First-principles data

m-hafnium(IV) oxide, substitutional F on the O site paired with a F interstitial, charge -1, spin 1/2, on the O site with 3 Hf at a mean 2.08 Å, about C1 symmetry, nucleus: Hf with 6 O at 2.12 to 2.23 Å and 2 F at 2.30 to 2.65 Å, with the most spin | HSE06 (remark: hardly checked against measurements for such a metal; the orbital term is left out, and may be large; the isotropic part lacks core polarization) | ¹⁷⁷Hf principal hyperfine coupling constant (smallest in magnitude) -0.62 MHz | principal component of A(¹⁷⁷Hf) with the second-largest magnitude -18.8 MHz | largest-magnitude principal value of the ¹⁷⁷Hf hyperfine tensor -23.9 MHz